First-principles data

Tersoff (force field) predicts that ordered Si0.125Ge0.875 in No. 215 has a Γ-point frequency of the computational cell's topmost phonon branch of 411.3 1/cm and an enthalpy of mixing ΔH_mix with respect to pure Fd-3m silicon and Fd-3m germanium of 3.595 meV/atom. GGA-PBE gives an isolated sheet of Pb1 Pt2 S3 Se5 Sn1 a Γ-point frequency of the computational cell's topmost phonon branch of 305.7 1/cm and an E_mix (reference: Sn2Pt2S3Se5 and Pb2Pt2S3Se5 sheets of the same type) of 2.223 meV/atom.